* monoclinic HfO2 (space group P2_1/c), pair made of Ti on the Hf site and an O-site vacancy, on O bonded to 3 Hf at 2.08 Å on average, magnetization 1 μB per cell at charge +1 and 2 μB per cell at charge 0: HISS (remark: the host also self-traps holes; such values missed their lab check) vertical transition energy for radiative hole capture, initial charge state 0 3.55 eV, vertical photoionization energy for hole emission from charge state +1 5.95 eV
* diamond cubic Si (space group Fd-3m), pair made of substitutional As and N in an interstitial position, total spin moment of 1 μB in the +1 charge state and 0 μB in the 0 charge state: DD-r²SCAN (remark: one charge is never the lowest (negative U); such values missed their lab check) classical (Franck-Condon) emission energy for radiative electron capture at charge +1 0.63 eV, vertical photoionization energy for hole emission from charge state +1 0.52 eV
* 4H-SiC (space group P63mc), P on Si's site next to a vacancy of Si, on the hexagonal site of Si and the quasi-cubic site of Si, net spin 1 μB at charge -2 and 0 μB at charge -3: HISS (remark: such values missed their lab check) classical (Franck-Condon) emission energy for radiative electron capture at charge -2 0.09 eV, vertical photoionization energy for electron emission from charge state -3 1.03 eV, vertical transition energy for radiative hole capture, initial charge state -3 2.65 eV, vertical photoionization energy for hole emission from charge state -2 3.59 eV
* zinc-blende ZnTe, Sb on the Zn site, total spin moment of 1 μB in the 0 charge state and 0 μB in the -1 charge state: DFT-HSE06 (remark: such energies were too low in their lab check) classical (Franck-Condon) emission energy for radiative electron capture at charge 0 0.17 eV, vertical photoionization energy for electron emission from charge state -1 1.35 eV, vertical transition energy for radiative hole capture, initial charge state -1 0.90 eV, vertical photoionization energy for hole emission from charge state 0 2.08 eV
* wurtzite AlN (space group P63mc), Al on N's site, net spin 3 μB at charge +1 and 2 μB at charge 0: HISS (remark: such values missed their lab check) classical (Franck-Condon) emission energy for radiative electron capture at charge +1 1.77 eV, vertical photoionization energy for electron emission from charge state 0 3.43 eV, vertical transition energy for radiative hole capture, initial charge state 0 3.19 eV, vertical photoionization energy for hole emission from charge state +1 4.85 eV
* ordered Hf0.5Zr0.5O2 (space group Pc), Hf-site vacancy, total spin moment of 1 μB in the -3 charge state and 0 μB in the -4 charge state: DFT-HSE06 (remark: one charge is never the lowest (negative U); the host also self-traps holes; such energies were too low in their lab check) vertical transition energy for radiative hole capture, initial charge state -4 0.38 eV, vertical photoionization energy for hole emission from charge state -3 3.45 eV
* cubic Y2O3 (space group Ia-3), Bi on the Y site, Y site surrounded by 6 O atoms averaging 2.28 Å away, m_tot(q = -2) = 0 μB, m_tot(q = -3) = 1 μB, q = -3 not in its ground-state configuration: HISS (remark: one charge is never the lowest (negative U); the host also self-traps holes; such values missed their lab check) vertical transition energy for radiative hole capture, initial charge state -3 4.74 eV
* wurtzite GaN (space group P63mc), Be on Ga's site next to a vacancy of N, net spin 0 μB at charge +2 and 1 μB at charge +1: DFT-HSE06 (remark: one charge is never the lowest (negative U); such energies were too low in their lab check) classical (Franck-Condon) emission energy for radiative electron capture at charge +2 1.03 eV, vertical photoionization energy for electron emission from charge state +1 3.03 eV, vertical transition energy for radiative hole capture, initial charge state +1 0.18 eV, vertical photoionization energy for hole emission from charge state +2 2.18 eV
* c-In2O3, N on the O site, total spin moment of 2 μB in the +3 charge state and 1 μB in the +2 charge state: HISS (remark: the host also self-traps holes; such values missed their lab check) vertical transition energy for radiative hole capture, initial charge state +2 0.34 eV, vertical photoionization energy for hole emission from charge state +3 3.33 eV
* β-Ga2O3, pair made of Hf on the Ga site and an O-site vacancy, Ga site with 6 O at avg. 2.00 Å and O site with 4 Ga at avg. 2.01 Å, spin moment 1 μB for charge +2 and 0 μB for charge +1, metastable state at charges +2 and +1: DD-r²SCAN (remark: one charge is never the lowest (negative U); the pair isn't bound at some charges; the host also self-traps holes; such values missed their lab check) vertical transition energy for radiative hole capture, initial charge state +1 1.78 eV, vertical photoionization energy for hole emission from charge state +2 4.38 eV
* β-Si3N4, pair made of a Si-site vacancy and H in an interstitial position, total magnetization (μB): 0 for q = -1, 1 for q = -2, metastable minimum for q = -1: HISS (remark: one charge is never the lowest (negative U); such values missed their lab check) classical (Franck-Condon) emission energy for radiative electron capture at charge -1 3.41 eV, vertical photoionization energy for electron emission from charge state -2 5.44 eV, vertical transition energy for radiative hole capture, initial charge state -2 1.18 eV, vertical photoionization energy for hole emission from charge state -1 3.22 eV
* monoclinic ZrO2 (space group P21/c), Mn on Zr's site, net spin 4 μB at charge +1 and 3 μB at charge 0: DFT-HSE06 (remark: the spin is unsure; such energies were too low in their lab check) classical (Franck-Condon) emission energy for radiative electron capture at charge +1 3.46 eV
* rutile GeO2, Cu on the Ge site, total spin moment of 4 μB in the +1 charge state and 3 μB in the 0 charge state: DD-r²SCAN (remark: such values missed their lab check) classical (Franck-Condon) emission energy for radiative electron capture at charge +1 3.02 eV, vertical photoionization energy for hole emission from charge state +1 1.98 eV
* alpha-quartz SiO2, pair made of As on the Si site and C on the O site, total spin moment of 0 μB in the +1 charge state and 1 μB in the 0 charge state: DFT-HSE06 (remark: it has rearranged away from the named sites; the same atoms are lower as another defect; such energies were too low in their lab check) classical (Franck-Condon) emission energy for radiative electron capture at charge +1 3.37 eV, vertical photoionization energy for electron emission from charge state 0 6.22 eV, vertical transition energy for radiative hole capture, initial charge state 0 1.60 eV, vertical photoionization energy for hole emission from charge state +1 4.46 eV
* A-type La2O3, C on the La site, total magnetization (μB): 1 for q = -2, 2 for q = -3, metastable minimum for q = -2: DD-r²SCAN (remark: one charge is never the lowest (negative U); the same atoms are lower as another defect; such values missed their lab check) classical (Franck-Condon) emission energy for radiative electron capture at charge -2 0.86 eV, vertical photoionization energy for electron emission from charge state -3 3.47 eV
* InGaZnO4 (space group P2/m), W on In's site next to interstitial O, with its cations ordered, on the In site with 6 O neighbours at a mean 2.19 Å, net spin 1 μB at charge +2 and 0 μB at charge +1, in a metastable form at charge +1: DD-r²SCAN (remark: one charge is never the lowest (negative U); such values missed their lab check) classical (Franck-Condon) emission energy for radiative electron capture at charge +2 0.84 eV, vertical photoionization energy for electron emission from charge state +1 3.77 eV, vertical transition energy for radiative hole capture, initial charge state +1 0.31 eV, vertical photoionization energy for hole emission from charge state +2 3.24 eV
* diamond (C), interstitial C, total spin moment of 1 μB in the +1 charge state and 0 μB in the 0 charge state: DFT-r2SCAN (remark: the spin is unsure; may be a broken-symmetry spin state; such energies were too low in their lab check) classical (Franck-Condon) emission energy for radiative electron capture at charge +1 3.62 eV, vertical photoionization energy for electron emission from charge state 0 3.94 eV, vertical transition energy for radiative hole capture, initial charge state 0 0.42 eV, vertical photoionization energy for hole emission from charge state +1 0.74 eV
* cubic GaP, Mn on the Ga site, total spin moment of 4 μB in the 0 charge state and 5 μB in the -1 charge state: HISS (remark: such values missed their lab check) classical (Franck-Condon) emission energy for radiative electron capture at charge 0 2.16 eV, vertical photoionization energy for hole emission from charge state 0 0.38 eV
* zinc-blende Si0.5Ge0.5, pair made of P on the Si site and a Si-site vacancy, ordered alloy, total magnetic moment 2 μB for q = -1 and 1 μB for q = -2: DD-r²SCAN (remark: the same atoms are lower as another defect; the spin is unsure; such values missed their lab check) classical (Franck-Condon) emission energy for radiative electron capture at charge -1 0.10 eV, vertical photoionization energy for electron emission from charge state -2 0.44 eV, vertical transition energy for radiative hole capture, initial charge state -2 0.66 eV, vertical photoionization energy for hole emission from charge state -1 1.00 eV